compound & space group & system & theory & result \\
\hline
lithium aluminate(001) slab & P4_12_12, No. 92 & 7.8-Å-thick slab & revPBE+D3(BJ) & VBM depth below vacuum 6.21 eV \\
zinc telluride & I-4m2, No. 119 & substitutional Li on the Zn site, biaxial ε_∥ = +1.5% on (001), 12.5% Li & PBEsol & lattice parameter a 4.356 Å; length of lattice vector c 5.916 Å; average of the 4 shortest interatomic distances from the doping site 2.635 Å; ΔV_atom/V_atom -0.292 % \\
SnHfO4 & I41md & (110) surface, 7.3 Å film & LDA & VBM depth below vacuum 8.04 eV \\
barium titanate & Pmm2, No. 25 & substitutional F on the O site (site 2 of 3), biaxial ε_∥ = +0.8% on (100), doping level 1/24 & PBEsol & lattice parameter a 3.968 Å; lattice parameter b 3.987 Å; length of lattice vector c 4.077 Å; average of the 2 shortest interatomic distances from the doping site 2.152 Å; ΔV_atom/V_atom 0.851 % \\